DFT results

* H3Se2 (P1), at a pressure of 1 GPa: B3LYP calculated band-gap energy 3.84 eV